compound & case & functional & remark & quadrupole coupling C_Q of ¹¹⁵In [MHz] & field-gradient asymmetry η \\
\hline
amorphous phase of InGaZnO$_4$ (270 K/ps quench) & In atom (bonded to 5 O; 3.26 Å from the defect) at interstitial H (charge +1; as a hydroxyl; nearest metals Ga at 2.4 Å, Zn at 2.4 Å, Zn at 2.6 Å, Zn at 2.9 Å and Zn at 3.2 Å) & r2SCAN & such values missed their lab check, which had only other elements; a learned potential made the glass & -149 & 0.78 \\